Calculations on HfTi2GeO8 [Immm] with MACE-MPA-0 (machine-learned potential) yield a formation energy from the elements of -2.93 eV per atom.